Simulation summary

RbHgTlCl6 in P312, keeping the CsHgTlCl6 lattice
functional: TASK
remark: doubtful
directionally averaged hole effective mass (harmonic mean): 6.317 m₀

ordered Sc0.8In0.2N in I4/m
functional: DFT (PBEsol)
directionally averaged hole effective mass (harmonic mean): 0.433 m₀

In2S3 in Cc, -1.5% [010] uniaxial strain
functional: PBEsol+D3
directionally averaged hole effective mass (harmonic mean): 1.039 m₀

BeMg3S4 in P-43m
functional: r2SCAN meta-GGA
remark: doubtful
directionally averaged hole effective mass (harmonic mean): 0.753 m₀

monoclinic MgWO4
functional: r2SCAN meta-GGA
remark: doubtful: two programs disagree under PBEsol
directionally averaged hole effective mass (harmonic mean): 3.997 m₀

WO3 in P-42_1m, shear strain of +1.5% between the [110] and [001] directions
functional: r2SCAN meta-GGA
remark: doubtful
directionally averaged hole effective mass (harmonic mean): 1.656 m₀

C14F8S2 in P2_1/c
functional: DFT-LDA
remark: doubtful: it relaxed to a cell whose proportions differ from the given one's by over 8%
directionally averaged hole effective mass (harmonic mean): 4.500 m₀

KAg2AsCl6 in R3, keeping the KAg2SbCl6 lattice
functional: TASK
remark: doubtful
directionally averaged hole effective mass (harmonic mean): 2.691 m₀

CaCO3 in Pmmn, keeping the SrCO3 lattice
functional: r²SCAN+rVV10
directionally averaged hole effective mass (harmonic mean): 1.916 m₀

O1-NiO2 in P-3m1
functional: DFT-LDA
remark: doubtful: it relaxed to a cell whose proportions differ from the given one's by over 8%
directionally averaged hole effective mass (harmonic mean): 3.154 m₀

Rb2NbSeCl5 in I4mm
functional: r2SCAN meta-GGA
directionally averaged hole effective mass (harmonic mean): 1.346 m₀
median energy of optical transitions: 6.485 eV

C16H6Cl2N4 in P2_1/c, at a pressure of 1.5 GPa
functional: r²SCAN+D4
directionally averaged hole effective mass (harmonic mean): 2.435 m₀

InGa5Te3Se3 in Cm
functional: vdW-DF-cx
directionally averaged hole effective mass (harmonic mean): 0.389 m₀

BTe in Fmm2
functional: mTASK
remark: doubtful
directionally averaged hole effective mass (harmonic mean): 0.253 m₀

BeCdGeO4 in I-4
functional: DFT (PBEsol)
directionally averaged hole effective mass (harmonic mean): 2.064 m₀
arithmetic mean of the Voigt and Reuss shear moduli: 45.39 GPa
modulus of elasticity (Hill average): 118.6 GPa
c11: 185.9 GPa
c12: 95.44 GPa

C10Br8N2 in P2_1/c, at a pressure of 1 GPa
functional: r²SCAN+D3(BJ)
remark: doubtful
directionally averaged hole effective mass (harmonic mean): 2.983 m₀